Simulation summary

cyclo[CCH(O)CH2CH2CCHCHCH] adsorbed on Rh(211); rev-vdW-DF2; closest O(ads)–Rh(surf) contact: 2.07 Å; closest C(ads)–Rh(surf) contact: 2.06 Å; internal O-C bond length of the adsorbate: 1.44 Å; longest intra-adsorbate C-C bond length: 1.54 Å